Simulation summary

[HSE06] Pd4 Ti3 (I4/mmm, #139): density of electronic states g(E) within roughly 0.2 eV on either side of the Fermi level = 0.574 states/eV per atom
[PBEsol] C2 Mo1 Nb1 (P-6m2, #187), at 5 GPa: density of electronic states g(E) within roughly 0.2 eV on either side of the Fermi level = 0.407 states/eV per atom, mean Fermi velocity ⟨vF⟩ = 4.361 10⁵ m/s
[PBEsol] Mn4OsGa (C2/m) (remark: doubtful): density of electronic states g(E) within roughly 0.2 eV on either side of the Fermi level = 0.908 states/eV per atom, near-EF spin polarization = 7.49 %, largest atomic spin magnetic moment = 2.219 μ_B
[LDA] bcc W, -0.75% strain applied along the [111] axis (remark: doubtful: the pseudopotential, basis or grid may have caused an error): density of electronic states g(E) within roughly 0.2 eV on either side of the Fermi level = 0.589 states/eV per atom
[PBEsol] N4 Ti1 W1 Zr2 (C2/m, #12): density of electronic states g(E) within roughly 0.2 eV on either side of the Fermi level = 0.340 states/eV per atom
[PBEsol] MoCo3Si2 (P4/mmm): density of electronic states g(E) within roughly 0.2 eV on either side of the Fermi level = 0.746 states/eV per atom, near-EF spin polarization = 2.20 %, Voigt–Reuss–Hill shear modulus = 112.8 GPa, VRH Young's modulus = 295.4 GPa, stiffness matrix element C11 = 373.9 GPa, stiffness matrix element C12 = 179.4 GPa
[rVV10] Fe1 S2 Se2 W1 (C2/m, #12): density of electronic states g(E) within roughly 0.2 eV on either side of the Fermi level = 0.769 states/eV per atom, near-EF spin polarization = -21.73 %, largest atomic spin magnetic moment = 1.831 μ_B
[optB86b-vdW] Ag1 Au4 Ga1 (Cmmm, #65): density of electronic states g(E) within roughly 0.2 eV on either side of the Fermi level = 0.317 states/eV per atom